Simulation summary

Q: What does PBE give for yttrium iridium aluminum silicide (Y₃IrAl₃Si₂) (space group P-62m, no. 189)?
A: The enthalpy of formation is -0.87 eV atom⁻¹.

Q: What does r2SCAN give for germanium(IV) nitride (space group Cmmm, no. 65)?
A: The enthalpy of formation is 0.07 eV atom⁻¹.
When Ge3N4 (phase not stated) is measured, the formation enthalpy is -65.27 kJ/mol (298 K).

Task: estimate the r2SCAN result for manganese iron tungsten oxide (Mn₃Fe₂WO₉) (space group P6₃cm, no. 185).
Answer: enthalpy of formation -1.95 eV atom⁻¹

Task: estimate the r2SCAN result for V₃Nb₂Si₃B (space group Cmcm, no. 63).
Answer: enthalpy of formation -0.72 eV atom⁻¹

Q: What does r2SCAN+U+rVV10 give for thallium vanadium bromide (Tl₃V₂Br₉) (space group P6₃/mmc, no. 194)?
A: The enthalpy of formation is -1.02 eV atom⁻¹.

Task: estimate the r2SCAN result for zinc thorium tungsten oxide (ZnThWO₆) (space group Cm, no. 8).
Answer: enthalpy of formation -2.72 eV atom⁻¹

Task: estimate the r2SCAN+D4 result for POCl₅ (space group R3m, no. 160).
Answer: enthalpy of formation -0.93 eV atom⁻¹

Q: What does r2SCAN give for potassium germanyl phosphate (space group Pna2₁, no. 33)?
A: The enthalpy of formation is -2.24 eV atom⁻¹.